Task: estimate the r²SCAN+rVV10 result for the reaction NH3(g) → NH2* + H* (dissociative adsorption; NH2 goes to the B atom and H to the N atom) at two bonded surface atoms (bare B and bare N) on clean GaN(10-10) (1.32 nm² cell).
Answer: transition-state interatomic distance of the N–B bond made in the reaction 1.61 Å, transition-state interatomic distance of the H–N bond made in the reaction 1.39 Å, d(N–H) at the TS (bond cleaved) 1.25 Å and lower bound on the imaginary frequency of the transition state 1456 cm-1